## InGaN2 (space group #166), (010)-oriented surface, film thickness 9.5 Å
DFT (PBE) results
mean distance to the nearest neighbour: 2.042 Å
distance between the film's outermost nuclei: 8.574 Å
shortest distance between two atoms: 1.931 Å

## 3R-copper indium oxide
PBEsol+D3 results
calculated band gap: 0.21 eV